compound; system; theory; remark; axial ⁹¹Zr hyperfine coupling b (A∥ = a + 2b) [MHz]
baddeleyite (ZrO2); O self-interstitial neighboring Cl substituting for O, charge -2, spin 1/2, on the O site with 3 Zr at a mean 2.09 Å, about C1 symmetry, nucleus: Zr with 7 O at 2.05 to 2.28 Å, 5.63 Å from the atom with the most spin; hybrid DFT (HSE06); "hardly checked against measurements for such a metal; the orbital term is left out, and may be large; the isotropic part lacks core polarization"; 0.24